RbMnAs (P4/nmm) by HSE06 hybrid DFT => calculated E<sub>g</sub> (direct) 1.71 eV
In1 Mn2 Te5 Ti1 (P3, no. 143) by r2SCAN+rVV10 => mean atomic volume 31.3 A^3/atom
BaZr(BO3)2 (R-3c) by r2SCAN+rVV10 => D<sub>calc</sub> 4.43 g/cc, formation energy with respect to competing phases -10 meV/atom, cohesion energy 7.01 eV per atom
SrBeI4 (I41/a) by diffusion Monte Carlo on cohesion (with LDA's fixed nodes, against r2SCAN) => DMC correction to the cohesive energy 0.03 eV per atom
N6 Nb3 Sc2 V1 (P6<sub>3</sub>/mcm, no. 193) by DFT (PBEsol) => calculated E<sub>gap</sub> 0.00 eV
indium(I) oxide (Cccm, no. 66) by r2SCAN meta-GGA => total magnetic moment per atom 0.00 μB per atom
Co1 Mg1 Mo1 (P4/nmm, no. 129) by r2SCAN meta-GGA => heat of formation 0.16 eV per atom
FeScO3 (P63cm) by r2SCAN+U => bulk modulus 186 GPa
La1 Mo3 O12 Sr3 (P-1, no. 2) by r2SCAN+U => maximum local magnetic moment 1.55 μ_B, magnetisation μ<sub>0M</sub> 0.00 T, energy of the lowest non-ferromagnetic order relative to the ferromagnetic state -27 meV per magnetic atom
N2 Zn1 Zr1(320) surface (Pna2<sub>1</sub>, no. 33) by r2SCAN meta-GGA (remark: may be polar) => surface formation energy 1.73 J/m2
Ca1 Mg4 Te5 (I4/mmm, no. 139) by HSE06 hybrid DFT => calculated E<sub>gap</sub> 1.21 eV
Cr1 In1 S5 Zn2 (P3m1, no. 156) by r2SCAN+rVV10 => mean atomic volume 20.3 A^3/atom
IrO(OH) (Pmn21) by r2SCAN+rVV10 => modulus of rigidity (G) 89 GPa, E 239 GPa
Ra3SrV2W2O12 (R-3) by HSE06 hybrid DFT => heat of formation -2.64 eV per atom
La1 O6 Sr2 Ta1 (P2<sub>1</sub>/c, no. 14) by r2SCAN meta-GGA => mean atomic volume 15.1 A^3/atom
LiLaNbO4 (P-1) by a learned potential, on a structure that the potential relaxed and DFT didn't => MLIP-relaxed volume (no DFT relaxation) 12.89 A^3/atom, MLIP formation energy (MLIP-relaxed structure, no DFT relaxation) -3.050 eV per atom, MLIP energy above competing phases (MLIP-relaxed structure, no DFT relaxation) 111 meV/atom
Al2 Ca1 Mn1 O6 (P2<sub>1</sub>2<sub>1</sub>2<sub>1</sub>, no. 19) by r2SCAN+U (remark: the magnetic order is undecided) => total magnetic moment per atom 0.00 μB per atom
B3 N1 O3 (P6<sub>3</sub>/mmc, no. 194) by r2SCAN meta-GGA => D<sub>calc</sub> 2.34 g/cc, formation energy with respect to competing phases 82 meV/atom, cohesion energy 6.68 eV per atom
Mg1 O4 Zn3 (Pm-3m, no. 221) by the RPA on the bulk modulus (on r2SCAN's orbitals) => B<sub>RPA</sub> 185 GPa
Cu1 Ge2 Pt1 (Pnnm, no. 58) by r2SCAN+rVV10 => heat of formation -0.22 eV per atom
B4 Ga1 Mo2 V1 (Pmmm, no. 47) by r2SCAN meta-GGA => calculated E<sub>gap</sub> 0.00 eV
Ag3 Bi3 Ni1 Sc1 (Pmm2, no. 25), no spin by r2SCAN+rVV10 => calculated E<sub>gap</sub> 0.00 eV
Ti4NbAl (P3m1) by DFT (PBEsol) => heat of formation -0.13 eV per atom
Ni1 O6 Si1 W1 (P1, no. 1) by r2SCAN+U => calculated E<sub>g</sub> (direct) 2.98 eV